orthorhombic praseodymium trihydride in Pnma, no. 62 / DFT (r2SCAN) / shear elastic modulus: 37.6 GPa / Young's modulus (Y): 96.4 GPa
samarium tantalum oxynitride perovskite / r2SCAN+rVV10 / shear elastic modulus: 130 GPa / Young's modulus (Y): 332 GPa
monoclinic Sc<sub>2</sub>Mn<sub>3</sub>Co in C2/m, no. 12 / DFT (r2SCAN) / shear elastic modulus: 61 GPa / Young's modulus (Y): 148 GPa
monoclinic AgAuBr<sub>3</sub> in C2/m, no. 12 / r2SCAN+rVV10 / shear elastic modulus: 4 GPa / Young's modulus (Y): 12 GPa
tetragonal LaCo<sub>14</sub>B<sub>2</sub> in I4/mmm, no. 139 / DFT (r2SCAN) / shear elastic modulus: 86 GPa / Young's modulus (Y): 222 GPa
Y3Ni3Fe2O12 in Ia-3d / r2SCAN+U / shear elastic modulus: 77 GPa / Young's modulus (Y): 199 GPa
CdAlSbSe in Pmn21 / r2SCAN+rVV10 / shear elastic modulus: 22 GPa / Young's modulus (Y): 59 GPa
triclinic La<sub>4</sub>MgTi<sub>3</sub>O<sub>12</sub> in P-1, no. 2 / r2SCAN+U / shear elastic modulus: 79 GPa / Young's modulus (Y): 204 GPa